DFT results

According to SOGGA11, MgTiPtPd [F-43m] has an elastic tensor component C44 of 70.44 GPa and a Poisson's ratio from the Hill-averaged bulk and shear moduli of 0.387.
At the DFT-PBEsol level, SnGe4Si [Imm2] (at 3 GPa) shows a volume of 23.2 Å³ per atom.
At the DFT-r2SCAN level, V2GeN [P6_3/mmc] (keeping the Ti2GeN lattice) shows a mean NN distance of 2.224 Å and an average V-site bond length (3 nearest neighbors) of 2.036 Å.
At the DFT-r2SCAN level, La2FeZnO6 [R-3] (P = 15 GPa) (remark: doubtful; without LO-TO splitting) shows a highest-frequency Γ mode without LO–TO splitting of 729 cm-1.